the reaction Pt(acac)2* → Pt(CH3C(O)CHC(CH2)O)(acac)* + H* on Si-terminated PtSi(011) (axes b < a < c), acac: acetylacetonate by harmonic transition-state theory on RPBE//rev-vdW-DF2 => log10 of the forward rate constant in s⁻¹ at 200 °C -4.7, log10 of the forward rate constant in s⁻¹ at 300 °C -2.0, log10 of the forward rate constant in s⁻¹ at 400 °C -0.1, log10 of the backward rate constant in site⁻¹ s⁻¹ at 300 °C and unit coverages -22.0, log10 of the reactive sticking coefficient at 300 °C -16.6
reaction Ir(EtCp)* + O* → Ir(cyclo[C(CHCH3)CHCHCHCH])* + OH* on Ir(211) by harmonic transition-state theory on r2SCAN+rVV10//rev-vdW-DF2 (remark: the same calculation in rev-vdW-DF2 missed its lab check on barriers) => log10 of the forward rate constant in s⁻¹ at 200 °C, per site at unit coverages 0.5, log10 of the forward rate constant in s⁻¹ at 300 °C, per site at unit coverages 2.8, log10 of the forward rate constant in s⁻¹ at 400 °C, per site at unit coverages 4.5, log10 of the backward rate constant in site⁻¹ s⁻¹ at 300 °C and unit coverages -3.2
the reaction CNH2* → CNH* + H* on Mo(321) by harmonic transition-state theory on rev-vdW-DF2 (remark: this method missed its lab check on barriers) => log10 of the forward rate constant in s⁻¹ at 200 °C 5.4, log10 of the forward rate constant in s⁻¹ at 300 °C 6.9, log10 of the forward rate constant in s⁻¹ at 400 °C 7.9, log10 of the backward rate constant in site⁻¹ s⁻¹ at 300 °C and unit coverages -1.0
the reaction Co(CH3NC(CH3)NCH2)* → Co* + CH3NC(CH3)NCH2* on Al/Co-terminated CoAl(110) by harmonic transition-state theory on optB88-vdW//rev-vdW-DF2 (remark: the same calculation in rev-vdW-DF2 missed its lab check on barriers; the program warned about an electronic state) => log10 of the forward rate constant in s⁻¹ at 200 °C 5.8, log10 of the forward rate constant in s⁻¹ at 300 °C 7.0, log10 of the forward rate constant in s⁻¹ at 400 °C 7.9, log10 of the backward rate constant in site⁻¹ s⁻¹ at 300 °C and unit coverages 7.9
step from cyclo[C(O)CH₂CHCHCHCH₂CH₂CH]* and O* (initial state) to cyclo[C(O)CH₂CHCHCHCHCH₂CH]* and OH* (final state) on the Cu(111) facet by harmonic transition-state theory on r2SCAN+rVV10//rev-vdW-DF2 (remark: the same calculation in rev-vdW-DF2 missed its lab check on barriers) => log10 of the forward rate constant in s⁻¹ at 200 °C, per site at unit coverages 7.9, log10 of the forward rate constant in s⁻¹ at 300 °C, per site at unit coverages 8.8, log10 of the forward rate constant in s⁻¹ at 400 °C, per site at unit coverages 9.4, log10 of the backward rate constant in site⁻¹ s⁻¹ at 300 °C and unit coverages 4.6
*SiH₂Br₂ → *SiHBr₂ + *H on Mo₃Si(110) (Si-terminated) by harmonic transition-state theory on rev-vdW-DF2 (remark: this method missed its lab check on barriers; it probably has a faster way to split) => log10 of the forward rate constant in s⁻¹ at 200 °C 12.2, log10 of the forward rate constant in s⁻¹ at 300 °C 12.4, log10 of the forward rate constant in s⁻¹ at 400 °C 12.6, log10 of the backward rate constant in site⁻¹ s⁻¹ at 300 °C and unit coverages 13.0, log10 of the reactive sticking coefficient at 300 °C 0.0
the reaction Al(N(CH3)2)2Cl* → Al(N(CH3)2)2* + Cl* on Al-terminated RuAl(100) by harmonic transition-state theory on r2SCAN+rVV10//rev-vdW-DF2 (remark: the same calculation in rev-vdW-DF2 missed its lab check on barriers) => log10 of the forward rate constant in s⁻¹ at 200 °C 4.6, log10 of the forward rate constant in s⁻¹ at 300 °C 6.1, log10 of the forward rate constant in s⁻¹ at 400 °C 7.2, log10 of the backward rate constant in site⁻¹ s⁻¹ at 300 °C and unit coverages 11.5, log10 of the reactive sticking coefficient at 300 °C 0.0
CCHCHCCHC* dissociation into CHCCHCHC* and C* on Ru(101̄1) by harmonic transition-state theory on optB88-vdW//rev-vdW-DF2 (remark: the same calculation in rev-vdW-DF2 missed its lab check on barriers; the barrier may be too low, as DFT didn't follow the whole path) => log10 of the forward rate constant in s⁻¹ at 200 °C -0.2, log10 of the forward rate constant in s⁻¹ at 300 °C 2.2, log10 of the forward rate constant in s⁻¹ at 400 °C 3.9, log10 of the backward rate constant in site⁻¹ s⁻¹ at 300 °C and unit coverages 1.4
reaction Zr(cyclo[CCHCHCHCH])(N(CH3)2)3* → Zr(N(CH3)2)3* + cyclo[CCHCHCHCH]* on Si-terminated ZrSi2(021) (axes c < a < b) by harmonic transition-state theory on rev-vdW-DF2 (remark: this method missed its lab check on barriers) => log10 of the forward rate constant in s⁻¹ at 200 °C 1.9, log10 of the forward rate constant in s⁻¹ at 300 °C 4.0, log10 of the forward rate constant in s⁻¹ at 400 °C 5.5, log10 of the backward rate constant in site⁻¹ s⁻¹ at 300 °C and unit coverages 2.3
Ta((CH₃)₃CN)* → Ta* + (CH₃)₃CN* on the Al-terminated Al₃Ta(110) surface by harmonic transition-state theory on r2SCAN+rVV10//rev-vdW-DF2 (remark: the same calculation in rev-vdW-DF2 missed its lab check on barriers; the saddle has no imaginary mode on a rigid slab; a much lower path may exist; an earlier saddle may be higher) => log10 of the forward rate constant in s⁻¹ at 200 °C -4.2, log10 of the forward rate constant in s⁻¹ at 300 °C -1.5, log10 of the forward rate constant in s⁻¹ at 400 °C 0.4, log10 of the backward rate constant in site⁻¹ s⁻¹ at 300 °C and unit coverages 6.2
dissociation of adsorbed COH into CO* and H* on Si-terminated C54 TiSi₂(111) by harmonic transition-state theory on optB88-vdW//rev-vdW-DF2 (remark: the same calculation in rev-vdW-DF2 missed its lab check on barriers) => log10 of the forward rate constant in s⁻¹ at 200 °C 8.1, log10 of the forward rate constant in s⁻¹ at 300 °C 8.9, log10 of the forward rate constant in s⁻¹ at 400 °C 9.5, log10 of the backward rate constant in site⁻¹ s⁻¹ at 300 °C and unit coverages -2.4
loss of one H atom from adsorbed CHNH to the Al/Sc-terminated Al₃Sc(111) surface, leaving CNH* and H* by harmonic transition-state theory on r2SCAN+rVV10//rev-vdW-DF2 (remark: the same calculation in rev-vdW-DF2 missed its lab check on barriers) => log10 of the forward rate constant in s⁻¹ at 200 °C -3.2, log10 of the forward rate constant in s⁻¹ at 300 °C -0.2, log10 of the forward rate constant in s⁻¹ at 400 °C 1.8, log10 of the backward rate constant in site⁻¹ s⁻¹ at 300 °C and unit coverages 3.1
*SiH₂F₂ → *SiH₂F + *F on t-WSi₂(112) (tetragonal phase, Si-terminated) by harmonic transition-state theory on RPBE//rev-vdW-DF2 => log10 of the forward rate constant in s⁻¹ at 200 °C 3.2, log10 of the forward rate constant in s⁻¹ at 300 °C 4.5, log10 of the forward rate constant in s⁻¹ at 400 °C 5.5, log10 of the backward rate constant in site⁻¹ s⁻¹ at 300 °C and unit coverages -3.3, log10 of the reactive sticking coefficient at 300 °C -11.6
the reaction SiHF2* → SiF2* + H* on Ru/Si-terminated CsCl-type RuSi(110) by harmonic transition-state theory on rev-vdW-DF2 (remark: this method missed its lab check on barriers) => log10 of the forward rate constant in s⁻¹ at 200 °C 9.2, log10 of the forward rate constant in s⁻¹ at 300 °C 10.0, log10 of the forward rate constant in s⁻¹ at 400 °C 10.6, log10 of the backward rate constant in site⁻¹ s⁻¹ at 300 °C and unit coverages 10.7
scission of surface-bound CHCCHCHCHC into surface-bound CHCCH and CHCHC on Rh(211) by harmonic transition-state theory on r2SCAN+rVV10//rev-vdW-DF2 (remark: the same calculation in rev-vdW-DF2 missed its lab check on barriers; the slab's lower magnetic state isn't used) => log10 of the forward rate constant in s⁻¹ at 200 °C -0.1, log10 of the forward rate constant in s⁻¹ at 300 °C 2.2, log10 of the forward rate constant in s⁻¹ at 400 °C 3.9, log10 of the backward rate constant in site⁻¹ s⁻¹ at 300 °C and unit coverages 1.6
the reaction CH2OH* → CH2* + OH* on Si-terminated hexagonal MoSi2(10-11) by harmonic transition-state theory on optB88-vdW//rev-vdW-DF2 (remark: the same calculation in rev-vdW-DF2 missed its lab check on barriers; the surface itself rearranges) => log10 of the forward rate constant in s⁻¹ at 200 °C 6.3, log10 of the forward rate constant in s⁻¹ at 300 °C 7.6, log10 of the forward rate constant in s⁻¹ at 400 °C 8.5
surface reaction NH₃(ads) + Br(ads) → NH₂(ads) + HBr(ads) on Mo/N-terminated β-Mo₂N(001) by harmonic transition-state theory on r2SCAN+rVV10//rev-vdW-DF2 (remark: the same calculation in rev-vdW-DF2 missed its lab check on barriers; the program warned about an electronic state) => log10 of the forward rate constant in s⁻¹ at 200 °C, per site at unit coverages -8.8, log10 of the forward rate constant in s⁻¹ at 300 °C, per site at unit coverages -5.3, log10 of the forward rate constant in s⁻¹ at 400 °C, per site at unit coverages -2.7
loss of one H atom from adsorbed C₂H₅ to the Co/Si-terminated CoSi(100) surface, leaving CH₃CH* and H* by harmonic transition-state theory on r2SCAN+rVV10//rev-vdW-DF2 (remark: the same calculation in rev-vdW-DF2 missed its lab check on barriers; the slab's lower magnetic state isn't used) => log10 of the forward rate constant in s⁻¹ at 200 °C 8.6, log10 of the forward rate constant in s⁻¹ at 300 °C 9.3, log10 of the forward rate constant in s⁻¹ at 400 °C 9.9, log10 of the backward rate constant in site⁻¹ s⁻¹ at 300 °C and unit coverages 11.1
H₂* + F* → HF* + H* step on the Al/Ir-terminated (110) facet of IrAl by harmonic transition-state theory on optB88-vdW//rev-vdW-DF2 (remark: the same calculation in rev-vdW-DF2 missed its lab check on barriers; only an estimate, as no saddle converged) => log10 of the forward rate constant in s⁻¹ at 200 °C, per site at unit coverages 8.3, log10 of the forward rate constant in s⁻¹ at 300 °C, per site at unit coverages 8.7, log10 of the forward rate constant in s⁻¹ at 400 °C, per site at unit coverages 8.9, log10 of the backward rate constant in site⁻¹ s⁻¹ at 300 °C and unit coverages 11.3
the reaction SiH2Cl2* → SiH2Cl* + Cl* on Si-terminated CoSi2(111) precovered with 16.1 Si per nm², 1.12 nm² cell by harmonic transition-state theory on RPBE//rev-vdW-DF2 (remark: the reactant is unbound in this method, so this means little) => log10 of the forward rate constant in s⁻¹ at 200 °C 1.8, log10 of the forward rate constant in s⁻¹ at 300 °C 3.6, log10 of the forward rate constant in s⁻¹ at 400 °C 4.9
reaction SiH3OC(CH3)(CHC(CH3)(O))* → SiH2OC(CH3)(CHC(CH3)(O))* + H* on Sc/Si-terminated ScSi(010) (axes c < a < b) by harmonic transition-state theory on RPBE//rev-vdW-DF2 (remark: the program warned about an electronic state; a lower, chelated state may have been missed; it probably has a faster way to split) => log10 of the forward rate constant in s⁻¹ at 200 °C 8.8, log10 of the forward rate constant in s⁻¹ at 300 °C 9.6, log10 of the forward rate constant in s⁻¹ at 400 °C 10.2
*SiF₂N(CH₃)₂ → *N(CH₃)₂ + *SiF₂ on the Si-terminated (101̄2) facet of NbSi₂ by harmonic transition-state theory on rev-vdW-DF2 (remark: this method missed its lab check on barriers) => log10 of the forward rate constant in s⁻¹ at 200 °C 3.4, log10 of the forward rate constant in s⁻¹ at 300 °C 5.2, log10 of the forward rate constant in s⁻¹ at 400 °C 6.5, log10 of the backward rate constant in site⁻¹ s⁻¹ at 300 °C and unit coverages 7.5
reaction Ta(HN(CH3)2)(N(CH3)2)2N* → Ta(N(CH3)2)2N* + HN(CH3)2* on N-terminated ε-TaN(10-11) by harmonic transition-state theory on optB88-vdW//rev-vdW-DF2 (remark: the same calculation in rev-vdW-DF2 missed its lab check on barriers) => log10 of the forward rate constant in s⁻¹ at 200 °C 6.5, log10 of the forward rate constant in s⁻¹ at 300 °C 8.0, log10 of the forward rate constant in s⁻¹ at 400 °C 9.0, log10 of the backward rate constant in site⁻¹ s⁻¹ at 300 °C and unit coverages -3.4
reaction chain-C6* → CCCCC* + C* on Al/Ni-terminated NiAl(110), chain-C6: a chain of bare carbon atoms by harmonic transition-state theory on r2SCAN+rVV10//rev-vdW-DF2 (remark: the same calculation in rev-vdW-DF2 missed its lab check on barriers) => log10 of the forward rate constant in s⁻¹ at 200 °C -3.2, log10 of the forward rate constant in s⁻¹ at 300 °C -0.6, log10 of the forward rate constant in s⁻¹ at 400 °C 1.3, log10 of the backward rate constant in site⁻¹ s⁻¹ at 300 °C and unit coverages -1.4